Task: estimate the HSE06 hybrid DFT result for a Hf2CN(100) slab (space group P4/nmm, no. 129) (film thickness 8.0 Å).
Answer: density of states N(E) averaged over approximately EF ± 0.2 eV 0.292 states/eV per atom